DFT results

Ni<sub>2</sub>PdWGe<sub>2</sub> in P4mm / HSE06 / lowest optical phonon at the zone centre (negative if imaginary): 91.29 cm⁻¹
Pb2SnTiO6 in Fm-3m / MACE-MPA-0+D3(BJ) (machine-learned potential) / lowest optical phonon at the zone centre (negative if imaginary): -147.3 cm⁻¹